Computed values

| Compound | Space group | Case | Functional | Result |
|---|---|---|---|---|
| ordered Sr0.5Ca1.5IrAgN | Pmna, no. 53 | - | PBEsol | formation energy from the elements -0.57 eV atom⁻¹ |
| Ca2IrInO6 | C2/m, no. 12 | - | LDA | spin polarization near the Fermi level -32.63 %; maximum site-projected spin moment 0.751 μ_B |
| PAt3 | R-3, no. 148 | fixed AsAt3 cell | vdW-DF2 | incompressibility 7 GPa |
| GdInS2 | R-3m, no. 166 | - | HSE06 | mean atomic volume 26.4 Å³ per atom |